DFT results

uncovered Cu(111) vs. NH₂/NH-terminated amorphous Si₃N₄ (4.3 and 4.3 per nm² respectively), initial uptake of tetrakis(tert-butoxo)hafnium after the inhibitor butanethiol (100 Pa; a layer with a one-molecule gap in each cell wherever it stays), gas-phase precursor at a pressure of 10 Pa by transition-state theory on optB88-vdW//r2SCAN+rVV10 (no better than guessing on published processes) (remark: r2SCAN+rVV10 missed its lab check on sticking probabilities; first steps on ideal surfaces, not a film's selectivity; one patch of a glass that a learned potential made; the slab has a lower form; this approach missed its lab check on selectivity; uptake on Cu(111) may be too high) → log10 of the uptake rate ratio of Cu(111) to Si₃N₄ at 150 °C -22.3, log10 of the uptake rate ratio of Cu(111) to Si₃N₄ at 250 °C -19.5